Simulation summary

Compound & Space group & Method & Volume [Å³ per atom] \\
\hline
Pt3Cu2Au & Fddd & r2SCAN & 14.6 \\
K3H2Br3 & C2/m & r²SCAN+rVV10 & 30.9 \\